First-principles data

Within rev-vdW-DF2//r²SCAN+rVV10, the etch step (*O)SiF3 + CF4(g) → *OCF3 + SiF4(g) (CF4 breaking the last Si-O back bond; once the site has reacted with 1 HF) on α-quartz SiO2(0001) with 9.7 F per nm² (1.44 nm² cell) (remark: r2SCAN+rVV10 missed its lab check on barriers) is found to have an activation barrier relative to the adsorbed reactants of 4.28 eV, a ΔE_TS vs. isolated reactants of 4.13 eV, an E_a,rev (from adsorbed products) of 4.24 eV and an overall energy barrier (largest increase from any state to a subsequent one, including desorption) of 4.28 eV.